First-principles data

compound & symmetry & case & functional & remark & ²⁹Si Fermi contact term [MHz] & A$_{dip}$(²⁹Si) (A∥ = A$_{iso}$ + 2A_dip) [MHz] \\
\hline
4H-SiC & P6$_3$mc & nearest-neighbor P$_\text{C}$–B$_\text{C}$ pair, 4H polytype, charge +1, spin 1/2, on the quasi-cubic site of C and the quasi-cubic site of C, about C1 symmetry, nucleus: Si with 2 C at 1.84 to 1.85 Å, 1 B at 1.93 Å and 1 P at 2.17 Å, 1.93 Å from the atom with the most spin & DD-PBE0 on HSE06 geometries & the isotropic part lacks core polarization & -19.9 & -8.12 \\